Computed values

Formula & Space group & Case & Theory & Remark & Result \\
\hline
Hg$_{4}$TeSO$_{8}$ & P2 & two-dimensional crystal, 2-layer slab & rev-vdW-DF2 & doubtful & ionization energy 8.23 eV \\
(100) Pt$_{5}$Cu surface & C2/m & 11.6 Å thick film & optB88-vdW & - & work function 6.01 eV \\
MgCdZn2O4 & I-4 & neutral Mg vacancy, 32-atom cell & HSE06 & - & theoretical widest gap near the Fermi level 1.587 eV; theoretical gap between filled and empty levels 1.587 eV; net spin moment of the cell 2 μB; largest spin moment on one atom 0.472 μB \\
(11$\bar{2}$0) Ga$_{3}$AlN$_{4}$ surface & R3m & 6.3 Å thick film & PBEsol & - & surface energy 2.03 J/m2 \\